Simulation summary

Within DFT-LDA, HgCdS2 (space group R3m, #160) (remark: doubtful: the gap is so narrow that the bands may be inverted) is found to have an electron effective mass of 0.03 m_e.

LaCmBr6 (space group P-6, #174) was studied in r2SCAN meta-GGA (remark: doubtful), where its electron effective mass equals 7.33 m_e.

TiZrK2O6 (space group Cm, #8) (m/n superlattice, m = 1, n = 1) was studied in DFT (PBEsol), where its electron effective mass equals 1.40 m_e.

Within r2SCAN meta-GGA, MgBaPH (space group P3m1, #156) is found to have an electron effective mass of 0.43 m_e.

Within DFT (PBEsol), Sr2Sb2O4BrCl (space group Pm) (1 + 1 superlattice) is found to have an electron effective mass of 0.91 m_e.

YSF (space group C2/m, #12) was studied in DFT (PBEsol), where its electron effective mass equals 0.76 m_e.

TaCdZnN3 (space group Cm, #8) (m/n superlattice, m = 1, n = 1) was studied in r2SCAN meta-GGA, where its electron effective mass equals 0.59 m_e.

Within rSCAN, MgCa2H6 (space group P-3m1, #164) is found to have an electron effective mass of 0.50 m_e.